DFT results

Q: What does r2SCAN give for near-interfacial H_i defect in an a-HfO2/a-In2O3 stack (3.4 Å into the amorphous HfO2 from interface 1, bonded to 1 O at charge +1, bonded to 2 Hf at charge -1) (remark: one site in one model; one charge is only metastable; not converged with the cell's size; its depth differs with its charge; the same calculation in HSE06 missed its lab check)?
A: The +1/-1 CTL referenced to the VBM of amorphous In2O3 is 2.69 eV.